With PBE+U, we obtain for InAuO (Cmme) (remark: doubtful) a density of states N(E) averaged over approximately EF ± 0.2 eV of 0.080 states/eV per atom.